{"formula": "cubic AlPt₃", "xc": "LDA", "density of states within about 0.2 eV of the Fermi level [states/eV per atom]": 0.653, "mean Fermi velocity [10⁵ m/s]": 3.968}
{"formula": "TaRuBi intermetallic", "sg": "F-43m", "xc": "r²SCAN", "mean electron mass [electron masses]": 0.22}
{"formula": "rubidium gold iodide (Rb₂AuI)", "sg": "Fm-3m", "xc": "PBEsol", "remark": "doubtful", "mean electron mass [electron masses]": 0.47}
{"formula": "HfMn₂Cu₂Zn intermetallic", "sg": "Imm2", "xc": "vdW-DF2", "energy of formation [eV per atom]": 0.02}
{"formula": "TeCl₃", "sg": "Cm", "case": "under an applied pressure of 2 GPa", "xc": "r²SCAN+rVV10", "volume [Å³ per atom]": 26.2}
{"formula": "GeSbTe3", "sg": "R3m", "case": "-2.4% uniaxial strain along [1-100]", "xc": "optB88-vdW", "volume [Å³ per atom]": 31.0}
{"formula": "Rh2CdPb3", "sg": "Fmmm", "xc": "LDA", "volume [Å³ per atom]": 22.3}
{"formula": "ordered PbS₁.₅Se₀.₂₅Te₀.₂₅", "sg": "R3m", "case": "in the unit cell of Sn₄S₆SeTe", "xc": "PBEsol", "calculated band gap [eV]": 0.00}
{"formula": "ordered Sn₀.₅Ge₀.₅S₀.₅Se₀.₅", "sg": "Pmn2₁", "xc": "rev-vdW-DF2", "volume [Å³ per atom]": 24.1}
{"formula": "lithium strontium silver oxide (LiSr₂AgO₄)", "sg": "P4/mmm", "xc": "r²SCAN", "volume [Å³ per atom]": 13.8}
{"formula": "GaInMgTe₂S₂", "sg": "P1", "xc": "r²SCAN", "energy of formation [eV per atom]": -0.82}
{"formula": "ordered Mg₀.₁₂₅Zn₀.₈₇₅S", "sg": "P3m1", "xc": "SevenNet-l3i5 (machine-learned potential)", "bulk modulus [GPa]": 66}
{"formula": "zirconium hafnium boride (ZrHf₂B₆)", "sg": "P6/mmm", "xc": "HSE06", "calculated band gap [eV]": 0.00}
{"formula": "MgHfAg₄ intermetallic", "sg": "Cmmm", "case": "under an applied pressure of 1.5 GPa", "xc": "PBEsol", "lowest optical phonon at the zone centre (negative if imaginary) [cm⁻¹]": 25.95}
{"formula": "Y3Hg2Ga", "sg": "P4/mmm", "xc": "PET-OMat-S (machine-learned potential)", "lowest optical phonon at the zone centre (negative if imaginary) [cm⁻¹]": 48.63}
{"formula": "zirconium gold germanide (ZrAuGe)", "sg": "P-6m2", "xc": "PBEsol", "bulk modulus [GPa]": 139}